{"formula": "ZB GaAs", "case": "migration of the Cl interstitial, path: the lowest for long-range travel, charge -1", "xc": "r²SCAN", "remark": "this method missed its lab check", "ΔVm (> 0 if the migration barrier rises under compression) [Å³]": 3.0, "strain derivative of the migration barrier for biaxial strain in the (001) plane (tensile positive), minimum over orientations [meV/%]": -20, "rate of change of the diffusion barrier with equibiaxial tensile strain in the (001) plane, highest value over orientations [meV/%]": -5, "minimum strain derivative of the migration barrier over orientations, uniaxial stress along [110] (tensile strain positive) [meV/%]": -63, "maximum strain derivative of the migration barrier over orientations, uniaxial stress along [110] (tensile strain positive) [meV/%]": 43}